Computed values

Within DFT (r2SCAN), C diffusion along the Σ7 (111) twist grain boundary in fcc Cu (remark: this method missed its lab check) is found to have a relative energy of substitutional C, referenced to the most stable C state there of 0.85 eV and a relative stability of the C interstitial (energy above the lowest-energy C state there) of 0.00 eV.